r2SCAN predicts that a free-standing 0.77 nm diameter [110] nanowire of AuAl2 (Fm-3m) (11 atoms per repeat, as Al7Au4) has an average relaxation-induced bond strain with respect to the ideal as-cut geometry of -1.8 % and a largest center-to-center distance between atoms across the nanowire of 6.9 Å.

r2SCAN gives a free-standing [2-1-10] nanowire (d = 0.47 nm) of trigonal Ta2N (#164) (4 atoms per unit cell, composition Ta2N2) (remark: magnetic here, unlike the bulk, perhaps spuriously) an average relaxation-induced bond strain with respect to the ideal as-cut geometry of -7.6 % and a largest center-to-center distance between atoms across the nanowire of 2.7 Å.